Computed values

- WP2 in Cmc21: r2SCAN meta-GGA phonon-limited resistivity at 300 K along the best direction 26.28 μΩ cm, ratio of the highest to the lowest resistivity by direction 1.79, phonon-limited resistivity at 77 K by Ziman's formula in r2SCAN 2.99 μΩ cm, rise of the phonon-limited resistivity with temperature at 300 K in r2SCAN 0.42 % per K, Drude lifetime of the electrons at 300 K in r2SCAN 25.8 fs, plasma energy in r2SCAN 2.37 eV
- Zr₂CO in R3̄m: DFT (PBEsol) phonon-limited resistivity at 300 K along the best direction 11.92 μΩ cm, ratio of the highest to the lowest resistivity by direction 2.67, phonon-limited resistivity at 77 K by Ziman's formula 1.23 μΩ cm, rise of the phonon-limited resistivity with temperature at 300 K 0.43 % per K, Drude lifetime of the electrons at 300 K 8.9 fs, plasma energy in PBEsol 6.04 eV
- YCoAl₅ in P4/mmm: DFT (PBEsol) phonon-limited resistivity at 300 K along the best direction 7.71 μΩ cm, ratio of the highest to the lowest resistivity by direction 2.86, phonon-limited resistivity at 77 K by Ziman's formula 0.98 μΩ cm, rise of the phonon-limited resistivity with temperature at 300 K 0.39 % per K, Drude lifetime of the electrons at 300 K 24.3 fs, plasma energy in PBEsol 4.52 eV
- NaCl-type scandium monobismuthide: DFT (PBEsol) phonon-limited resistivity at 300 K along the best direction 17.88 μΩ cm, ratio of the highest to the lowest resistivity by direction 1.00, phonon-limited resistivity at 77 K by Ziman's formula 2.79 μΩ cm, rise of the phonon-limited resistivity with temperature at 300 K 0.36 % per K, Drude lifetime of the electrons at 300 K 32.8 fs, plasma energy in PBEsol 2.89 eV
- Pd₂AuIn in I4/mmm: r2SCAN meta-GGA phonon-limited resistivity at 300 K along the best direction 2.80 μΩ cm, ratio of the highest to the lowest resistivity by direction 1.99, phonon-limited resistivity at 77 K by Ziman's formula in r2SCAN 0.83 μΩ cm, rise of the phonon-limited resistivity with temperature at 300 K in r2SCAN 0.35 % per K, Drude lifetime of the electrons at 300 K in r2SCAN 26.0 fs, plasma energy in r2SCAN 6.71 eV
- NaCl-type lanthanum monoselenide: DFT (PBEsol) phonon-limited resistivity at 300 K along the best direction 17.37 μΩ cm, ratio of the highest to the lowest resistivity by direction 1.00, phonon-limited resistivity at 77 K by Ziman's formula 3.36 μΩ cm, rise of the phonon-limited resistivity with temperature at 300 K 0.348 % per K, Drude lifetime of the electrons at 300 K 9.3 fs, plasma energy in PBEsol 5.50 eV
- ScAlGe in I4/mmm: DFT (PBEsol) phonon-limited resistivity at 300 K along the best direction 24.05 μΩ cm, ratio of the highest to the lowest resistivity by direction 1.08, phonon-limited resistivity at 77 K by Ziman's formula 2.97 μΩ cm, rise of the phonon-limited resistivity with temperature at 300 K 0.38 % per K, Drude lifetime of the electrons at 300 K 11.6 fs, plasma energy in PBEsol 4.08 eV
- RbSrAu₂Sb₂ in P3̄m1: DFT (PBEsol) phonon-limited resistivity at 300 K along the best direction 14.25 μΩ cm, ratio of the highest to the lowest resistivity by direction 778.15, phonon-limited resistivity at 77 K by Ziman's formula 4.42 μΩ cm, rise of the phonon-limited resistivity with temperature at 300 K 0.35 % per K, Drude lifetime of the electrons at 300 K 19.1 fs, plasma energy in PBEsol 3.46 eV
- CdI2-type rhodium ditelluride: r2SCAN meta-GGA phonon-limited resistivity at 300 K along the best direction 31.15 μΩ cm, ratio of the highest to the lowest resistivity by direction 1.99, phonon-limited resistivity at 77 K by Ziman's formula in r2SCAN 7.52 μΩ cm, rise of the phonon-limited resistivity with temperature at 300 K in r2SCAN 0.347 % per K, Drude lifetime of the electrons at 300 K in r2SCAN 5.3 fs, plasma energy in r2SCAN 4.99 eV
- hexagonal niobium diboride: DFT (PBEsol) phonon-limited resistivity at 300 K along the best direction 8.37 μΩ cm, ratio of the highest to the lowest resistivity by direction 1.03, phonon-limited resistivity at 77 K by Ziman's formula 0.71 μΩ cm, rise of the phonon-limited resistivity with temperature at 300 K 0.45 % per K, Drude lifetime of the electrons at 300 K 7.9 fs, plasma energy in PBEsol 8.52 eV
- SrAgCd in Imm2: DFT (PBEsol) phonon-limited resistivity at 300 K along the best direction 14.34 μΩ cm, ratio of the highest to the lowest resistivity by direction 1.77, phonon-limited resistivity at 77 K by Ziman's formula 4.33 μΩ cm, rise of the phonon-limited resistivity with temperature at 300 K 0.34 % per K, Drude lifetime of the electrons at 300 K 11.9 fs, plasma energy in PBEsol 4.55 eV
- Ta₂CrOs in Fm3̄m: DFT (PBEsol) phonon-limited resistivity at 300 K along the best direction 7.86 μΩ cm, ratio of the highest to the lowest resistivity by direction 1.00, phonon-limited resistivity at 77 K by Ziman's formula 0.93 μΩ cm, rise of the phonon-limited resistivity with temperature at 300 K 0.38 % per K, Drude lifetime of the electrons at 300 K 39.6 fs, plasma energy in PBEsol 3.96 eV
- ScPd₃Ag in Cmmm: DFT (PBEsol) phonon-limited resistivity at 300 K along the best direction 6.50 μΩ cm, ratio of the highest to the lowest resistivity by direction 1.59, phonon-limited resistivity at 77 K by Ziman's formula 1.17 μΩ cm, rise of the phonon-limited resistivity with temperature at 300 K 0.361 % per K, Drude lifetime of the electrons at 300 K 37.5 fs, plasma energy in PBEsol 4.17 eV
- NaHgBi in F4̄3m: DFT (PBEsol) phonon-limited resistivity at 300 K along the best direction 19.22 μΩ cm, ratio of the highest to the lowest resistivity by direction 1.00, resistivity at 300 K of a square wire 8 nm wide 77.5 μΩ cm
- Mg₆HgCd₂ in P6̄2m: DFT (PBEsol) phonon-limited resistivity at 300 K along the best direction 9.18 μΩ cm, ratio of the highest to the lowest resistivity by direction 1.11, phonon-limited resistivity at 77 K by Ziman's formula 1.80 μΩ cm, rise of the phonon-limited resistivity with temperature at 300 K 0.36 % per K, Drude lifetime of the electrons at 300 K 15.3 fs, plasma energy in PBEsol 5.71 eV
- CaNi₂Ge₂ in I4/mmm: DFT (PBEsol) phonon-limited resistivity at 300 K along the best direction 15.67 μΩ cm, ratio of the highest to the lowest resistivity by direction 1.19, phonon-limited resistivity at 77 K by Ziman's formula 3.16 μΩ cm, rise of the phonon-limited resistivity with temperature at 300 K 0.356 % per K, Drude lifetime of the electrons at 300 K 9.9 fs, plasma energy in PBEsol 5.30 eV